{"formula": "orthorhombic YIrSi", "sg": "#62", "xc": "r²SCAN", "DOS near E_F (about ±0.4 eV) [states/eV per atom]": 0.377}
{"formula": "monoclinic Y₆ZnSe₅", "sg": "#12", "xc": "r²SCAN", "volume per atom [Å³/atom]": 24.3}
{"formula": "tetragonal HgP₂", "sg": "#96", "xc": "PET-MAD-S 1.6 (machine-learned potential)", "remark": "without LO-TO splitting", "highest Γ-point phonon frequency [cm^-1]": 434}
{"formula": "monoclinic PtSnNb₂S₈", "sg": "#6", "xc": "r2SCAN+rVV10", "volume per atom [Å³/atom]": 20.5}
{"formula": "In2Al2N3P", "sg": "P3m1", "case": "neutral P-on-In antisite (4-fold site), 32-atom cell, from the pure elements", "xc": "PBEsol", "formation enthalpy [eV]": -1.76}
{"formula": "CaSc2Zn9", "sg": "C2/m", "case": "Al substituting for Zn (site 2 of 3), 1 in 27", "xc": "r2SCAN+SOC", "DOS near E_F (about ±0.4 eV) [states/eV per atom]": 0.515}
{"formula": "rhombohedral In₅Al₃As₈", "sg": "#160", "case": "tin incorporated on the aluminum sublattice (Sn_Al) (site 1 of 3), site fraction 1/9", "xc": "LDA", "remark": "doubtful", "net spin magnetization integrated over the cell [Bohr magnetons]": 0.236, "largest atomic spin magnetic moment [Bohr magnetons]": 0.044}
{"formula": "orthorhombic Ge₇C", "sg": "#25", "xc": "PBEsol", "DOS near E_F (about ±0.4 eV) [states/eV per atom]": 0.093}